DFT results

| formula | system | theory | mean V-F bond length [Å] | mean V-C bond length [Å] | nearest F–H distance between neighboring molecules [Å] | nearest C–H distance between neighboring molecules [Å] | smallest intermolecular C–C separation [Å] | nearest V–C distance between neighboring molecules [Å] |
|---|---|---|---|---|---|---|---|---|
| V(C₅H₅)₂F (solid) | molecular crystal, space group P2/c, 4 formula units per primitive cell | rev-vdW-DF2 | 1.927 | 2.286 | 2.19 | 2.79 | 3.41 | 3.95 |